DFT results

- glassy InGaZnO<sub>4</sub>, Zn atom (bonded to 4 O at 1.87 to 2.19 Å) (the lower in coupling of 2 such), pristine structure from quench run 2: HSE06 on r2SCAN geometries (remark: such values missed their lab check; a learned potential made the glass) ⁶⁷Zn NQCC (C_Q) -32.7 MHz